DFT results

We ran DFT (r2SCAN) on AlPt2Y in Pnma, #62 and found that its formation enthalpy is -1.2 eV per atom.
When ZnO2H2 (P212121) is measured, the formation enthalpy is -641.9 kJ/mol (single crystal, 298 K). We ran DFT (r2SCAN) on wülfingite (ZnO2H2) and found that its formation enthalpy is -1.3 eV per atom.
We ran PBE0 on LiBaF3 in Pm-3m and found that its formation enthalpy is -3.7 eV per atom.
We ran r2SCAN+U on Fe3O2F5 in C2, #5 and found that its formation enthalpy is -2.3 eV per atom.